Simulation summary

formula & system & theory & remark & result \\
\hline
the reaction HI* → H* + I* on Si-terminated TaSi2(10-12) precovered with 6.5 I per nm² & 1.53 nm² cell & rev-vdW-DF2 & this method missed its lab check on clean surfaces' barriers; the surface itself rearranges; an adsorbed state may be short-lived; the barrier may be too high, as the path starts above the reactants' lowest state; the layer rearranges into a higher form than its reference, and a lower one may exist; the search may have missed a lower arrangement of the layer & activation barrier from the adsorbed reactant 1.05 eV \\
reaction Zr(Cp)* → Zr(cyclo[CCHCHCHCH])* + H* on Al-terminated D023-ZrAl3(110) & - & RPBE//rev-vdW-DF2 & - & activation barrier from the adsorbed reactant 1.98 eV \\
cleavage of SiH3Cl* into SiH3* + Cl* on a CoSi2(111) slab terminated by Si and pre-covered by 0.7 iPr-dad per nm² & 1.49 nm² cell, iPr-dad: 1,4-diisopropyl-1,4-diazabutadiene & rev-vdW-DF2 & this method missed its lab check on clean surfaces' barriers & activation barrier from the adsorbed reactant 0.81 eV; reverse activation barrier from the separately adsorbed products 1.65 eV; energy of the transition state relative to the gas-phase reactant 0.41 eV \\
SiCl4* dissociation to SiCl3* and Cl* on C6H6-precovered (1.7 nm⁻²), Si-terminated C54-TiSi2(111) & lateral cell area: 1.82 nm² & RPBE//rev-vdW-DF2 & the reactant is unbound in this method, so this means little & activation barrier from the adsorbed reactant 0.87 eV \\